Computed values

Task: estimate the EAM (force field) result for TaTiCo3Cu [R3m] (+2.4% uniaxial strain along [0001], other dimensions held).
Answer: energy difference ΔE with respect to the unstrained lattice 6.019 meV/atom and stress along the uniaxial loading direction (positive for tension) 5.928 GPa

Q: What does SevenNet-l3i5 (machine-learned potential) give for CdZn₄SeTe₄ [Cm] (+3.6% shear strain between [0001] and [1-100])?
A: The energy difference ΔE with respect to the unstrained lattice is 1.836 meV/atom and the shearing stress (τ) is 0.549 GPa.

Q: What does rigid-ion Morse (force field) give for ZnO [P3m1] (+2.4% uniaxial strain along [11-20])?
A: The energy difference ΔE with respect to the unstrained lattice is 2.017 meV/atom and the stress along the uniaxial loading direction (positive for tension) is 2.259 GPa.

Task: estimate the MACE-MPA-0 (machine-learned potential) result for AlBSb₂ [R3m] (+0.75% biaxial strain in the (10-10) plane).
Answer: energy difference ΔE with respect to the unstrained lattice 0.894 meV/atom and avg. in-plane stress (+ = tension) 0.800 GPa

Task: estimate the DFT (r2SCAN) result for LiLa2NbO6 [P21/c] (+1.2% biaxial strain in the (001) plane).
Answer: energy difference ΔE with respect to the unstrained lattice 1.621 meV/atom and avg. in-plane stress (+ = tension) 1.874 GPa

Q: What does SevenNet-l3i5 (machine-learned potential) give for Cu2HgSiSeS2Te [Cm] (+3% uniaxial strain along [001], other dimensions held)?
A: The energy difference ΔE with respect to the unstrained lattice is 5.366 meV/atom and the stress along the uniaxial loading direction (positive for tension) is 2.503 GPa.

Task: estimate the SevenNet-l3i5 (machine-learned potential) result for Ta4NbMo5 [P4/mmm] (+2.25% shear strain between [100] and [001]).
Answer: energy difference ΔE with respect to the unstrained lattice 1.410 meV/atom and shearing stress (τ) 1.188 GPa

Task: estimate the GFN1-xTB (tight binding) result for B₅N₃As₂ [Cm] (-1% biaxial strain in the (001) plane).
Answer: energy difference ΔE with respect to the unstrained lattice 2.988 meV/atom and avg. in-plane stress (+ = tension) -5.643 GPa